compound, space group, case, theory, remark, result
VInF₃, No. 221, under biaxial strain of -1% in the (111) plane, PBEsol+U, -, volume per atom 14 Å^3/atom
CsRhTe₂, No. 166, -, r2SCAN, -, volume per atom 31 Å^3/atom
ordered Ta₁.₅Nb₁.₅S₂, No. 38, -, HSE06+D3(BJ), doubtful: it relaxed to a cell whose proportions differ from the given one's by over 8%, theoretical energy band gap 0.0 eV
ordered Zn₂Se₀.₅S₀.₅Po, No. 82, +2% strain applied along the [110] axis, PBEsol, -, E_strained − E_unstrained 1.929 meV per atom; longitudinal stress in uniaxial tension (+) or compression (−) 1.206 GPa
TiNiCuAl, No. 187, -, PBEsol, -, volume per atom 13 Å^3/atom
Ga2Ge, C2/m, -, HSE06, -, theoretical energy band gap 0.0 eV
BeHgGeTe₄, No. 82, -, mBJ, -, hole eff. mass (directional harmonic avg.) 0.237 mₑ
Ba₂CdAl₂O₆, No. 12, -, HISS, -, lowest zone-center optical phonon frequency (negative if imaginary) -34.47 cm⁻¹